According to CCSD(T)//ωB97X-D3(BJ), the gas-phase atomization of TiO to Ti + O (remark: not checked against measurements; some of this molecule's thresholds have a large triples correction; a ground state's spin is unsure) has an energy required to break the bond at T = 0 K of 6.82 eV.